Calculations on an isolated slab with 6 metal-atom layers built from bulk antipolar Pbca Hf₀.₅Zr₀.₅O₂ in the (010) orientation (indexing basis (a, b, c) = (10.0, 5.2, 5.1) Å, interleaved Hf and Zr planes, ε∥ = +3% (biaxial), both faces bare) with r2SCAN+rVV10 (remark: not checked against measurements; it may have no barrier to the lower form; only metastable) yield an in-plane surface stress τ in the direction of the 5.21 Å cell vector (positive in tension) of -4.32 N/m, a surface stress ⊥ 5.21 Å cell edge (+ tensile, − compressive) of -3.84 N/m and a magnitude of the shear component of the surface stress along the 5.21 Å axis of 0.73 N/m.